Simulation summary

strontium dihydride, (111)-cut slab, about 10 Å thick by r²SCAN => electron affinity 2.38 eV